Computed values

Calculations on FeGe4Ni3 (No. 6) with DFT (PBEsol) (remark: the magnetic order is undecided) yield a magnetization M of 0.00 μB/atom.